DFT results

We ran optB86b-vdW on Ca2Cu2PAs(11-20) [No. 187] (film thickness 6.1 Å) and found that its electron affinity is 3.9 eV.

We ran HSE on a Cd dopant on an Al site (Cd(Al)) in YAP (YAlO3) (1 out of 8) and found that its calculated widest gap near the Fermi level is 6.013 eV, its calculated gap between filled and empty levels is 0.774 eV, its net spin moment of the cell is 1 μB and its largest spin moment on one atom is 0.193 μB.